First-principles data

We ran HSE06 on Ru in an interstitial position (Ru<sub>i</sub>) in amorphous zirconium-oxygen (33.3 at.% Zr and 66.7 at.% O) (mean value for the sites sampled) (remark: this method missed its lab check; a learned potential made the glass) and found that its E<sub>t</sub> − E<sub>V</sub>, vertical transition +2 → +3 is 1.11 eV, its energy separation from the vertical +2 → +3 level up to the conduction band edge is 4.10 eV, its E<sub>t</sub> − E<sub>V</sub>, vertical transition +2 → +1 is 4.76 eV, its energy separation from the vertical +2 → +1 level up to the conduction band edge is 0.49 eV, its E<sub>t</sub> − E<sub>V</sub>, vertical transition +1 → +2 is 1.95 eV and its energy separation from the vertical +1 → +2 level up to the conduction band edge is 3.26 eV.

When amorphous phosphorus-selenium (10 at.% P and 90 at.% Se) is calculated with r²SCAN (remark: a learned potential made the glass), the dielectric constant κ (static) is 9.948.

We ran r²SCAN+rVV10 on a-Hf-Si-O-N (cation ratio Hf:Si = 85:15, N/(N+O) = 0.42) (remark: a learned potential made the glass; this method failed its lab check; its conductivities tend to be low) and found that its harmonic (Allen-Feldman) thermal conductivity at 100 K is 0.381 W/(m K), its harmonic (Allen-Feldman) thermal conductivity at 150 K is 0.511 W/(m K), its harmonic (Allen-Feldman) thermal conductivity at 200 K is 0.614 W/(m K), its harmonic (Allen-Feldman) thermal conductivity at 250 K is 0.692 W/(m K), its harmonic (Allen-Feldman) thermal conductivity at 400 K is 0.825 W/(m K) and its harmonic (Allen-Feldman) thermal conductivity at 500 K is 0.868 W/(m K).

When amorphous Si68B17Al9Ba6 oxynitride with 21% N is calculated with r²SCAN+rVV10 (remark: a learned potential made the glass), the density (d) is 2.601 g/cm3, the modulus of elasticity is 77.056 GPa, the average cation coordination number is 4.022, the average bond distance is 1.776 Å and the ΔE<sub>form</sub> is -2.489 eV/atom.